Computed values

Task: estimate the HSE03 result for GeIn2S5Sn [R3m].
Answer: calculated band gap 0.00 eV

Q: What does r2SCAN meta-GGA give for CoPt3Ru2V2 [Fmmm]?
A: The density of electronic states g(E) within roughly 0.4 eV on either side of the Fermi level is 0.861 states/eV per atom and the maximum zone-centre vibrational frequency of the computational cell is 257.3 cm^-1.

Q: What does SevenNet-l3i5 (machine-learned potential) give for Co2CuTa [P4/mmm]?
A: The incompressibility is 216 GPa.

Task: estimate the r2SCAN meta-GGA result for ordered Na0.75Li0.25HTe [P1] (remark: doubtful).
Answer: shear sound speed (polycrystalline) 0.965 km/s and Debye temperature Θ_D from the average sound velocity 105.7 K

Task: estimate the DFT (PBEsol) result for SbScSe [P4/nmm].
Answer: lowest q = 0 optical phonon frequency ν_opt (minus sign if imaginary) 47.46 cm^-1, basal-plane resistivity due to electron-phonon scattering at room temperature 10.08 μΩ cm, phonon-limited resistivity along the c axis at room temperature 137.7 μΩ cm, EPC constant λ 0.325 and electronic mean free path at room temperature 11.35 nm

Task: estimate the HSE06 hybrid DFT result for AgAlSe3Zn [Cm].
Answer: heat of formation -0.78 eV per atom

Q: What does r2SCAN meta-GGA give for SnTeTl2 [I-42d]?
A: The crystallographic density D_x is 6.923 g cm⁻³, the average nearest-neighbor distance ⟨d_NN⟩ is 2.903 Å, the lattice constant a is 6.742 Å, the lattice constant c is 13.83 Å and the mean Tl-site bond distance (CN = 4) is 2.947 Å.

Q: What does HSE03 give for CGe4Si5 [I-4m2]?
A: The average volume per atom is 18.8 Å³/atom.

Q: What does HSE06 hybrid DFT give for AlHgScZn [F-43m] (remark: without LO-TO splitting)?
A: The highest-frequency Γ mode without LO–TO splitting is 195 cm^-1.

Q: What does HSE06 hybrid DFT give for AlLaMgPd2 [I-4m2]?
A: The heat of formation is -0.85 eV per atom.

Q: What does r2SCAN+rVV10+SOC give for ordered GeS0.25Se0.25Te0.5 [R3m]?
A: The heat of formation is -0.10 eV per atom.

Q: What does PET-OMat-S (machine-learned potential) give for Heusler Co2FeSn [Fm-3m]?
A: The lowest q = 0 optical phonon frequency ν_opt (minus sign if imaginary) is 173.4 cm^-1.

Task: estimate the GFN1-xTB (tight binding) result for In2PAs [R3m] (remark: without LO-TO splitting).
Answer: highest-frequency Γ mode without LO–TO splitting 340 cm^-1

Q: What does DFT-LDA give for AgCOP [P2_1/m]?
A: The calculated band gap is 0.98 eV.

Q: What does PET-OMAD-S (machine-learned potential) give for AsIn6P5 [Pmm2]?
A: The G_VRH is 30.32 GPa, the E_VRH is 78.37 GPa, the Hill-averaged Poisson ratio is 0.292, the empirical-model Hv is 4.579 GPa, the longitudinal wave velocity of the polycrystalline aggregate is 4.584 km/s and the shear sound speed (polycrystalline) is 2.484 km/s.

Q: What does r2SCAN+D3(BJ) give for PSF3 [Pmn21] (at 1.5 GPa)?
A: The lowest q = 0 optical phonon frequency ν_opt (minus sign if imaginary) is 60.70 cm^-1.